Calculated properties

1. YAg₄In (F4̄3m), V_{In}[0] defect, relative to the pure elements, supercell of 24 atoms: PW91 (remark: doubtful: it includes the strain energy of another functional's geometry) defect formation energy 1.93 eV
2. HfPtGe₂ (Pmn2₁), (010) slab, 11.7 Å thick film: GGA-PBE density of states within about 0.2 eV of the Fermi energy 0.558 states/eV per atom
3. ordered In₀.₄Al₀.₆Sb₀.₂As₀.₈ (P1), Sb_{Al}[0] defect (site 1 of 3), relative to the pure elements, supercell of 30 atoms: PET-OMat-S (machine-learned potential) defect formation energy 1.90 eV
4. L10 FePd (P4/mmm), (110) surface, 9.4 Å film: GGA-PBE density of states within about 0.2 eV of the Fermi energy 0.870 states/eV per atom, spin polarization around the Fermi energy -59.34 %, largest local spin magnetic moment μ_spin 3.135 μB